BaCuO2 (P3_121) by hybrid DFT (HSE06) (remark: doubtful: it includes the strain energy of another functional's geometry) → enthalpy of formation -1.5 eV/atom
BCP2Ru4Y2 (C2/m) by optPBE-vdW → enthalpy of formation -0.7 eV/atom
Ge4Si2Ti3 (C2) by r²SCAN-L (remark: doubtful: it includes the strain energy of another functional's geometry) → enthalpy of formation -0.3 eV/atom
monoclinic VTe2 (C2/m), sheet, 1 layer by rMS-RPBEl (remark: doubtful: it includes the strain energy of another functional's geometry) → enthalpy of formation -0.4 eV/atom